N_O-H complex near the a-Al<sub>2</sub>O<sub>3</sub>/a-InGaZnO<sub>4</sub> interface, 0.6 Å into the amorphous InGaZnO4 from interface 2; HSE06 (remark: one site in one model; not checked against measurements); E<sub>bind</sub> of H (isolated-atom reference, positive = stable against loss of the atom), same charge 0 with and without the atom 4.51 eV; binding energy of H relative to a free H atom (positive if bound), Fermi level at the CBM of amorphous InGaZnO<sub>4</sub> 4.15 eV